Calculated properties

crystal  symmetry  functional  result
BaAl₂H₂  #164  HSE06 hybrid DFT  formation enthalpy -0.41 eV per atom
SrCaCdS₃  #15  r2SCAN meta-GGA  polycrystalline shear wave velocity 2.864 km/s; elastic Debye temperature θD 330.9 K